At the r2SCAN+rVV10 shifted to the HSE06 gap level, C<sub>8</sub>H<sub>9</sub>F<sub>8</sub>N<sub>4</sub>NiSb [P4/nmm] shows a refractive index n (λ → ∞) of 1.67, a clamped-ion dielectric permittivity ε(∞) of 2.79, a 589 nm refractive index of 1.70, a Δn(λ → ∞) of 0.082, a birefringence Δn at 589 nm of 0.087 and an Abbe number of 30.
According to r2SCAN+rVV10 shifted to the HSE06 gap, AgBaBr<sub>3</sub> [C2/m] has a refractive index n (λ → ∞) of 1.89, a clamped-ion dielectric permittivity ε(∞) of 3.57, a 589 nm refractive index of 1.93, a Δn(λ → ∞) of 0.042, a birefringence Δn at 589 nm of 0.048 and an Abbe number of 28.
At the r2SCAN shifted to the HSE06 gap level, F<sub>6</sub>GeHg [R-3] shows a refractive index n (λ → ∞) of 1.55, a clamped-ion dielectric permittivity ε(∞) of 2.39, a 589 nm refractive index of 1.56, a Δn(λ → ∞) of 0.001, a birefringence Δn at 589 nm of 0.001 and an Abbe number of 56.
According to r2SCAN shifted to the HSE06 gap, Ce<sub>2</sub>Na<sub>3</sub>NpS<sub>6</sub> [C2/m] has a refractive index n (λ → ∞) of 2.22, a clamped-ion dielectric permittivity ε(∞) of 4.93, a 589 nm refractive index of 2.41, a Δn(λ → ∞) of 0.222, a birefringence Δn at 589 nm of 0.361 and an energy at which direct absorption first reaches 1 per micrometre of 2.23 eV.
At the r2SCAN+rVV10 shifted to the HSE06 gap level, NdErSe3 [Cmcm] shows a refractive index n (λ → ∞) of 2.74, a clamped-ion dielectric permittivity ε(∞) of 7.51, a 589 nm refractive index of 3.11, a Δn(λ → ∞) of 0.098, a birefringence Δn at 589 nm of 0.255 and an energy at which direct absorption first reaches 1 per micrometre of 2.11 eV.
According to r2SCAN+rVV10 shifted to the HSE06 gap, C<sub>7</sub>H<sub>10</sub>N<sub>6</sub>O<sub>8</sub> [C2/c] has a refractive index n (λ → ∞) of 1.68, a clamped-ion dielectric permittivity ε(∞) of 2.82, a 589 nm refractive index of 1.70, a Δn(λ → ∞) of 0.317, a birefringence Δn at 589 nm of 0.337 and an Abbe number of 40.
According to r2SCAN shifted to the HSE06 gap, HgCr(SeO4)2 [C2/m] has a refractive index n (λ → ∞) of 2.10, a clamped-ion dielectric permittivity ε(∞) of 4.41, a 589 nm refractive index of 1.97, a Δn(λ → ∞) of 0.158, a birefringence Δn at 589 nm of 0.688 and an energy at which direct absorption first reaches 1 per micrometre of 1.50 eV.
According to r2SCAN+rVV10 shifted to the HSE06 gap, ordered Rb<sub>0.5</sub>K<sub>1.5</sub>CuP [Pm] has a refractive index n (λ → ∞) of 2.42, a clamped-ion dielectric permittivity ε(∞) of 5.85, a 589 nm refractive index of 2.84, a Δn(λ → ∞) of 0.390, a birefringence Δn at 589 nm of 0.793 and an energy at which direct absorption first reaches 1 per micrometre of 2.23 eV.
According to r2SCAN+U+rVV10 shifted to the HSE06 gap, Cl<sub>4</sub>F<sub>2</sub>K<sub>2</sub>V [C2/m] has a refractive index n (λ → ∞) of 1.75, a clamped-ion dielectric permittivity ε(∞) of 3.07, a 589 nm refractive index of 1.80, a Δn(λ → ∞) of 0.092, a birefringence Δn at 589 nm of 0.114 and an Abbe number of 21.
According to r2SCAN+U shifted to the HSE06 gap, F<sub>6</sub>NpV [Fm-3m] has a refractive index n (λ → ∞) of 2.06, a clamped-ion dielectric permittivity ε(∞) of 4.26, a 589 nm refractive index of 1.09, an energy at which direct absorption first reaches 1 per micrometre of 1.06 eV, a calculated onset–gap separation (E<sub>onset</sub> − E<sub>gap</sub>) of 0.03 eV and an energy at which direct absorption first reaches 10 per micrometre of 1.08 eV.
At the r2SCAN+rVV10 shifted to the HSE06 gap level, K<sub>2</sub>Cu(C<sub>2</sub>O<sub>4</sub>)<sub>2</sub>·4H<sub>2</sub>O [P2<sub>1</sub>/c] shows a refractive index n (λ → ∞) of 1.57, a clamped-ion dielectric permittivity ε(∞) of 2.45, a 589 nm refractive index of 1.58, a Δn(λ → ∞) of 0.199, a birefringence Δn at 589 nm of 0.218 and an Abbe number of 45.
According to r2SCAN+rVV10 shifted to the HSE06 gap, C<sub>6</sub>H<sub>8</sub>FeN<sub>4</sub>O<sub>3</sub> [P-1] has a refractive index n (λ → ∞) of 1.97, a clamped-ion dielectric permittivity ε(∞) of 3.88, a 589 nm refractive index of 2.08, a Δn(λ → ∞) of 0.506, a birefringence Δn at 589 nm of 0.639 and an Abbe number of 11.
At the r2SCAN shifted to the HSE06 gap level, GeLiNiY [F-43m] shows a refractive index n (λ → ∞) of 4.48, a clamped-ion dielectric permittivity ε(∞) of 20.1, a 589 nm refractive index of 4.33, an energy at which direct absorption first reaches 1 per micrometre of 1.19 eV, a calculated onset–gap separation (E<sub>onset</sub> − E<sub>gap</sub>) of 0.43 eV and an energy at which direct absorption first reaches 10 per micrometre of 1.22 eV.
According to r2SCAN shifted to the HSE06 gap, NdAlO3 [R-3c] has a refractive index n (λ → ∞) of 1.99, a clamped-ion dielectric permittivity ε(∞) of 3.96, a 589 nm refractive index of 2.02, a Δn(λ → ∞) of 0.029, a birefringence Δn at 589 nm of 0.030 and an Abbe number of 51.
According to r2SCAN+U+rVV10 shifted to the HSE06 gap, CsLiCoBr4 [P21/m] has a refractive index n (λ → ∞) of 1.76, a clamped-ion dielectric permittivity ε(∞) of 3.11, a 589 nm refractive index of 1.80, a Δn(λ → ∞) of 0.021, a birefringence Δn at 589 nm of 0.023 and an Abbe number of 31.
At the r2SCAN+rVV10 shifted to the HSE06 gap level, BiS<sub>3</sub>Sc [P2<sub>1</sub>/m] shows a refractive index n (λ → ∞) of 2.83, a clamped-ion dielectric permittivity ε(∞) of 8.02, a 589 nm refractive index of 3.20, a Δn(λ → ∞) of 0.233, a birefringence Δn at 589 nm of 0.379 and an energy at which direct absorption first reaches 1 per micrometre of 2.28 eV.
According to r2SCAN shifted to the HSE06 gap, Cu<sub>2</sub>O<sub>4</sub>ScY [P-3m1] has a refractive index n (λ → ∞) of 2.12, a clamped-ion dielectric permittivity ε(∞) of 4.51, a 589 nm refractive index of 2.22, a Δn(λ → ∞) of 0.149, a birefringence Δn at 589 nm of 0.191 and an Abbe number of 15.
At the r2SCAN shifted to the HSE06 gap level, SrGaCmO<sub>4</sub> [I4mm] shows a refractive index n (λ → ∞) of 2.01, a clamped-ion dielectric permittivity ε(∞) of 4.03, a 589 nm refractive index of 2.04, a Δn(λ → ∞) of 0.029, a birefringence Δn at 589 nm of 0.028 and an Abbe number of 42.
According to r2SCAN shifted to the HSE06 gap + spin-orbit coupling, At<sub>2</sub>Sr<sub>2</sub>Te [P-3m1] has a refractive index n (λ → ∞) of 2.17, a clamped-ion dielectric permittivity ε(∞) of 4.73, a 589 nm refractive index of 2.32, a Δn(λ → ∞) of 0.004, a birefringence Δn at 589 nm of 0.005 and an Abbe number of 10.
At the r2SCAN+rVV10 shifted to the HSE06 gap level, C<sub>14</sub>H<sub>4</sub>N<sub>2</sub>O<sub>8</sub>Pb<sub>2</sub> [C2/c] shows a refractive index n (λ → ∞) of 1.92, a clamped-ion dielectric permittivity ε(∞) of 3.68, a 589 nm refractive index of 1.99, a Δn(λ → ∞) of 0.315, a birefringence Δn at 589 nm of 0.357 and an Abbe number of 18.
As measured, O2Zr (baddeleyite, P21/c) has a size of the birefringence of 0.07 (single crystal, at 589 nm). As measured, O2Zr (phase not stated) has a refractive index of 2.2 (mean index) and an electronic permittivity of 4.8 (refractive index squared). At the r2SCAN shifted to the HSE06 gap level, O<sub>2</sub>Zr [Pnma] shows a refractive index n (λ → ∞) of 2.02, a clamped-ion dielectric permittivity ε(∞) of 4.07, a 589 nm refractive index of 2.06, a Δn(λ → ∞) of 0.152, a birefringence Δn at 589 nm of 0.159 and an Abbe number of 37.
At the r2SCAN shifted to the HSE06 gap level, BO<sub>2</sub>SeY [Cmc2<sub>1</sub>] shows a refractive index n (λ → ∞) of 1.99, a clamped-ion dielectric permittivity ε(∞) of 3.96, a 589 nm refractive index of 2.07, a Δn(λ → ∞) of 0.257, a birefringence Δn at 589 nm of 0.334 and an Abbe number of 16.
At the r2SCAN shifted to the HSE06 gap level, Pb2Cu3B4O11 [P2/c] shows a refractive index n (λ → ∞) of 1.89, a clamped-ion dielectric permittivity ε(∞) of 3.59, a 589 nm refractive index of 1.93, a Δn(λ → ∞) of 0.096, a birefringence Δn at 589 nm of 0.106 and an Abbe number of 31.
At the r2SCAN+rVV10 shifted to the HSE06 gap level, Br<sub>3</sub>K<sub>5</sub>O<sub>2</sub>Rb<sub>2</sub> [I4/mmm] shows a refractive index n (λ → ∞) of 1.63, a clamped-ion dielectric permittivity ε(∞) of 2.67, a 589 nm refractive index of 1.70, a Δn(λ → ∞) of 0.034, a birefringence Δn at 589 nm of 0.038 and an energy at which direct absorption first reaches 1 per micrometre of 2.34 eV.